Computed values

Task: estimate the DD-r2SCANH result for P substituting for Sn in Sr2SnO4 [P42/ncm] (1 in 4) (remark: doubtful).
Answer: net spin moment of the cell 0.500 μB and largest spin moment on one atom 0.116 μB